NbGe (Cmcm, No. 63) was studied in r2SCAN, where its heat of formation equals -0.27 eV/atom.
Within r2SCAN, GaAl3 (Pm-3m) is found to have a heat of formation of 0.06 eV/atom.